DFT (r2SCAN) run on IrPS [P2₁3, No. 198], +3.6% uniaxial strain along [001], other dimensions held finished: computed energy gap = 2.14 eV
hybrid DFT (HSE06) run on Sn₂Ge₄Si₃C₃ [Cm, No. 8] finished: computed energy gap = 0.00 eV
DFT (LDA) run on ordered Sr₀.₅Ca₀.₅O₂ [C2, No. 5], -3% biaxial strain in the (001) plane finished: computed energy gap = 2.78 eV
hybrid DFT (HSE06) run on Hf3ZrTa2Nb2Ge4 [C2] finished: computed energy gap = 0.00 eV
DD-r2SCANH run on LiLaTe2 [P3m1], on the lattice of LiYTe2 finished: computed energy gap = 2.01 eV
DFT (r2SCAN) run on Al₂BP₂As [P3m1, No. 156] finished: computed energy gap = 1.36 eV
r2SCANh run on LuScV2O8 [I-4] finished: computed energy gap = 3.85 eV
DFT (r2SCAN) run on ordered Mg₀.₂₅Cd₀.₇₅S [P3m1, No. 156], +3% uniaxial strain along [0001] finished: computed energy gap = 1.86 eV
hybrid DFT (HSE06) run on RbBTiO₄ [F4̄3m, No. 216] finished: computed energy gap = 5.69 eV
DFT (r2SCAN) run on Al₃P₂As [C222, No. 21] finished: computed energy gap = 1.69 eV
r2SCAN+D3(BJ)-ATM run on AgNa₂BiBr₆ [R3, No. 146], on the lattice of KNa2BiBr6 finished: computed energy gap = 2.63 eV
DFT (r2SCAN) run on CsAgCaH₄ [I4mm, No. 107], on the lattice of CsKCaH4 finished: computed energy gap = 0.16 eV
HSEsol run on In₃B₂As₅ [Imm2, No. 44] finished: computed energy gap = 0.64 eV
hybrid DFT (HSE06) run on HfZrSi₂O₈ [I4̄m2, No. 119] finished: computed energy gap = 6.54 eV
hybrid DFT (HSE06) run on RuCoNiAl3 [P4mm], +2% biaxial strain in the (001) plane, other dimensions held finished: computed energy gap = 0.00 eV
HSEsol run on Ti₆ZnSn [Pm3̄, No. 200], on the lattice of Ti6ZnGa finished: computed energy gap = 0.00 eV
hybrid DFT (HSE06) run on In2BP3 [I-4m2], -1.2% biaxial strain in the (001) plane finished: computed energy gap = 0.92 eV
PBEsol+DMFT run on Mo₂RuNi [P4/mmm, No. 123] finished: computed energy gap = 0.00 eV
DFT (PBEsol) run on BaCaMo₄O₈ [Amm2, No. 38] finished: computed energy gap = 0.00 eV
DFT (r2SCAN) run on Al2PAs [R3m], +1.5% biaxial strain in the (0001) plane finished: computed energy gap = 1.77 eV
r2SCANh run on NaAgO₂ [C2/c, No. 15] finished: computed energy gap = 2.30 eV
hybrid DFT (HSE06) run on ordered Sn₀.₁Ge₀.₃Si₀.₆ [Imm2, No. 44] finished: computed energy gap = 0.64 eV
WC run on CsHSe [P1̄, No. 2] finished: computed energy gap = 2.66 eV
hybrid DFT (HSE06) run on ordered HgS₀.₅Te₀.₅ [I4̄2d, No. 122] finished: computed energy gap = 0.00 eV